Compound & Symmetry & Case & Functional & Remark & Result & observed \\
\hline
ZrV5Ga2N2 & No. 38 & - & r2SCAN & - & density of states within about 0.4 eV of the Fermi level 0.745 states/eV per atom; highest zone-centre vibration of the computed cell 612.6 cm⁻¹; energy of mixing from Zr3GaN and V3GaN in the Cmcm structure 58.02 meV/atom & - \\
Sr5CaAg4In2 & No. 12 & - & PBEsol & - & density of states within about 0.4 eV of the Fermi level 0.620 states/eV per atom; shear modulus (Hill average) 16.41 GPa; Young's modulus (Hill average) 42.36 GPa; Poisson's ratio (Hill average) 0.290; longitudinal speed of sound in a polycrystal 3.183 km/s; transverse speed of sound in a polycrystal 1.730 km/s & - \\
Mg2RuIn3 & No. 166 & - & HSE06 & - & density of states within about 0.4 eV of the Fermi level 0.334 states/eV per atom; shear modulus (Hill average) 35.29 GPa; Young's modulus (Hill average) 92.09 GPa; elastic constant C11 103.6 GPa; elastic constant C12 53.85 GPa; elastic constant C13 60.03 GPa & - \\
Sc6InGa2S3 & C2/m & - & r2SCAN & - & density of states within about 0.4 eV of the Fermi level 0.419 states/eV per atom & - \\
ZrIr2Co & No. 12 & - & PBEsol & - & density of states within about 0.4 eV of the Fermi level 0.977 states/eV per atom & - \\
La3Y2LuSb3Bi3 & No. 8 & - & PBEsol & - & density of states within about 0.4 eV of the Fermi level 0.194 states/eV per atom; shear modulus (Hill average) 31.53 GPa; Young's modulus (Hill average) 80.22 GPa; highest zone-centre vibration of the computed cell 159.4 cm⁻¹; energy of mixing from LaYSbBi and LaLuSbBi in the R3m structure 1.004 meV/atom; Poisson's ratio (Hill average) 0.272 & - \\
Nb4Ni4SiGe3 & I4mm & +0.75% uniaxial strain along [110] & optB88-vdW & - & density of states within about 0.4 eV of the Fermi level 0.726 states/eV per atom & - \\
HgAl2 & No. 225 & - & r2SCAN & - & density of states within about 0.4 eV of the Fermi level 0.232 states/eV per atom & - \\
TaTiSi4 & No. 22 & - & SCAN & - & density of states within about 0.4 eV of the Fermi level 0.269 states/eV per atom & - \\
K4Cu3Ag & No. 25 & - & HSEsol+SOC & - & density of states within about 0.4 eV of the Fermi level 0.316 states/eV per atom & - \\
Ti4Ta4SiGe3 & No. 38 & +2.4% equibiaxial strain in (100), other strain components zero & optB88-vdW & - & density of states within about 0.4 eV of the Fermi level 0.660 states/eV per atom & - \\
Mg3Pb4S7 & No. 166 & uniaxial [0001] strain of +0.75% & PBEsol & - & density of states within about 0.4 eV of the Fermi level 0.049 states/eV per atom; energy relative to the unstrained cell 0.312 meV/atom; uniaxial stress, positive in tension 0.596 GPa & - \\
CoIr3 & No. 123 & - & PBEsol & - & density of states within about 0.4 eV of the Fermi level 1.289 states/eV per atom; highest zone-centre vibration of the computed cell 225.5 cm⁻¹; largest spin moment on one atom 0.974 μB & - \\
Y3Zn2CdIn6 & C2/m & - & PBEsol & - & density of states within about 0.4 eV of the Fermi level 0.358 states/eV per atom; shear modulus (Hill average) 43.88 GPa; Young's modulus (Hill average) 108.6 GPa; highest zone-centre vibration of the computed cell 190.7 cm⁻¹; energy of mixing from YZnIn2 and YCdIn2 in the P4/mmm structure 3.188 meV/atom; Poisson's ratio (Hill average) 0.237 & - \\
ordered CoGa0.25Al0.75 & No. 47 & - & r2SCAN+rVV10 & - & density of states within about 0.4 eV of the Fermi level 0.489 states/eV per atom & - \\
AlB2-type tantalum diboride & No. 191 & - & AM05 & - & density of states within about 0.4 eV of the Fermi level 0.327 states/eV per atom; Drude plasma energy (mean over directions) 9.284 eV; Drude plasma energy (in the basal plane) 9.131 eV; Drude plasma energy (along c) 9.583 eV; resistivity times mean free path, ρλ (mean over directions) 5.649 10⁻¹⁶ Ω m²; resistivity times mean free path, ρλ (in the basal plane) 5.784 10⁻¹⁶ Ω m² & - \\
GdPd2In & No. 71 & - & rev-vdW-DF2+U+SOC & - & density of states within about 0.4 eV of the Fermi level 0.569 states/eV per atom; largest spin moment on one atom 6.884 μB; largest orbital moment on one atom, in size 0.003 μB & - \\
Fe3Se4 (triiron tetraselenide) & No. 227 & at 5 GPa & SOGGA11 & doubtful & density of states within about 0.4 eV of the Fermi level 1.073 states/eV per atom; spin polarisation near the Fermi level -32.28 %; largest spin moment on one atom 1.593 μB & Fe3Se4 (monoclinic, pseudo NiAs type, C2/m) at ambient pressure: ordered moment 2.27 μB (powder, for Fe, 4.2 K, Fe(2) site, 4(i), neutron diffraction) \\
Cu4In3AuSn4 & No. 121 & - & LDA & doubtful & density of states within about 0.4 eV of the Fermi level 0.373 states/eV per atom & - \\
Tl2O2ClI & No. 25 & - & rVV10 & - & density of states within about 0.4 eV of the Fermi level 0.207 states/eV per atom; highest zone-centre vibration of the computed cell 509.2 cm⁻¹ & - \\
GaAl5N5P & No. 156 & - & HSE06 & - & density of states within about 0.4 eV of the Fermi level 0.067 states/eV per atom & - \\
RhCuAl4 & No. 124 & - & LDA & - & density of states within about 0.4 eV of the Fermi level 0.398 states/eV per atom & - \\
Ti2W3S4Se6 & No. 156 & - & LDA & - & density of states within about 0.4 eV of the Fermi level 0.457 states/eV per atom & - \\
Cd4S2TeSe & I-4m2 & - & optB88-vdW & - & density of states within about 0.4 eV of the Fermi level 0.350 states/eV per atom; highest zone-centre vibration of the computed cell 236.0 cm⁻¹ & - \\